DFT results

Q: What does ωB97M-V/SMD//B3LYP-D4 give for the first transition state in the aqueous cleavage of the Si-Br bond of Si(SiH3)3-Br (a cluster model of silicon after a halogen's etch) by water (1 further explicit water, in pure water, associative path; at this point: Si-O forms)?
A: The WBI(Si–Br_leaving) is 0.67, the charge of the central Si in Knizia's intrinsic atomic orbital scheme is 0.19 e, the partial charge on the leaving bromine from intrinsic atomic orbital analysis is -0.45 e and the WBI(Si–O, forming) is 0.15.